Task: estimate the MACE-MPA-0 (machine-learned potential) result for stannite-type CZTSe (external pressure of 8 GPa).
Answer: lowest optical phonon at the zone centre (negative if imaginary) 38.42 cm⁻¹

Q: What does DFT-LDA give for full-Heusler Li$_2$NaSb?
A: The lowest optical phonon at the zone centre (negative if imaginary) is 145.7 cm⁻¹.

Task: estimate the DFT (PBE) result for strontium hydride fluoride (F$\bar{4}$3m) (cell parameters taken from BaHF) (remark: doubtful).
Answer: lowest optical phonon at the zone centre (negative if imaginary) 117.5 cm⁻¹

Q: What does DFT-LDA give for MoSiC$_2$ (P$\bar{4}$m2)?
A: The lowest optical phonon at the zone centre (negative if imaginary) is 195.6 cm⁻¹.

Q: What does PET-MAD-S 1.6 (machine-learned potential) give for a sheet of ordered Hf$_{0.5}$Zr$_{0.5}$Se$_2$ (+3% equibiaxial in-plane strain)?
A: The lowest optical phonon at the zone centre (negative if imaginary) is 51.90 cm⁻¹.

Q: What does PET-MAD-S 1.6 (machine-learned potential) give for Li$_2$YTe$_2$F (Cmmm)?
A: The lowest optical phonon at the zone centre (negative if imaginary) is -110.1 cm⁻¹.

Q: What does MACE-MPA-0 (machine-learned potential) give for ordered BaCd$_{0.5}$Hg$_{0.5}$S$_2$ (Pmn2$_1$)?
A: The lowest optical phonon at the zone centre (negative if imaginary) is 20.78 cm⁻¹.

Task: estimate the DFT (PBE) result for SrTl (Pm-3m) (-1.2% biaxial strain in the (001) plane).
Answer: lowest optical phonon at the zone centre (negative if imaginary) 87.90 cm⁻¹